DFT results

I incorporated on the Te sublattice (I<sub>Te</sub>) (site 3 of 6) in a sheet of SnSb<sub>3</sub>Te<sub>6</sub> (1/12 substitution) was studied in DFT (PBEsol) (remark: doubtful), where its density of states within about 0.4 eV of the Fermi level equals 0.328 states/eV per atom.
Within HISS, a (11-20)-oriented surface of BaReF<sub>6</sub> (R-3m) (3.7 Å thick layer) is found to have a net moment of 0.38 μB per atom.
Within DFT (r2SCAN), Te substituting for P (site 1 of 2) in Al3PAs2 (Pm) (1 in 8) (remark: doubtful: the k-mesh, or the interpolation on it, may be too coarse) is found to have a substitution energy of 1.53 eV.
Within hybrid DFT (HSE06), RbGeO<sub>6</sub>I (P312) is found to have a lattice constant a of 5.028 Å, a lattice constant c of 6.464 Å, a density of 4.471 g/cm³, a mean distance to the nearest neighbour of 1.996 Å and a shortest distance between two atoms of 1.879 Å.